{"formula": "Hg2InKSe4", "sg": "No. 23", "xc": "PBEsol+D3(BJ)", "remark": "doubtful: it includes the strain energy of another functional's geometry", "formation energy [eV/atom]": -0.46}
{"formula": "Ca2F2Se", "sg": "No. 139", "xc": "GGA-PBEsol", "formation energy [eV/atom]": -3.13}
{"formula": "La6O4PbSn", "sg": "No. 65", "xc": "r²SCAN", "formation energy [eV/atom]": -2.40}
{"formula": "zinc aluminum telluride", "sg": "No. 125", "xc": "MS2", "remark": "doubtful: it includes the strain energy of another functional's geometry", "formation energy [eV/atom]": -0.17}